Calculated properties

Task: estimate the r2SCAN with independent particles and HSE06's gap, at long wavelengths result for InLiO<sub>2</sub> (space group I4<sub>1</sub>/amd).
Answer: zero-frequency birefringence at the independent-particle level 0.014 and long-wavelength refractive index (IPA) 1.91

Q: What does r2SCAN+rVV10 with independent particles and HSE06's gap, at long wavelengths give for CdGaPS (space group R3m)?
A: The zero-frequency birefringence at the independent-particle level is 0.006 and the long-wavelength refractive index (IPA) is 2.67.

Q: What does r2SCAN+U with independent particles and r2SCAN+U's gap, at long wavelengths give for Ni2V4O9 (space group Cc)?
A: The zero-frequency birefringence at the independent-particle level is 0.129 and the long-wavelength refractive index (IPA) is 3.50.

Task: estimate the r2SCAN+rVV10 with independent particles and HSE06's gap, at long wavelengths result for AgBr<sub>6</sub>K<sub>2</sub>Rh (space group P-3m1).
Answer: zero-frequency birefringence at the independent-particle level 0.005 and long-wavelength refractive index (IPA) 1.99